DFT results

Within rev-vdW-DF2, Al(iPr-amd)Cl2* on Ni2Al3(10-11), Al termination (iPr-amd: N,N'-diisopropylacetamidinate) (remark: this method missed its lab check on binding energies; some starts fell apart, so it may be short-lived) is found to have a harmonic free energy of adsorption at 10 Pa (200 °C) of -0.08 eV, a harmonic free energy of adsorption at 10 Pa (300 °C) of 0.27 eV and a harmonic free energy of adsorption at 10 Pa (400 °C) of 0.61 eV.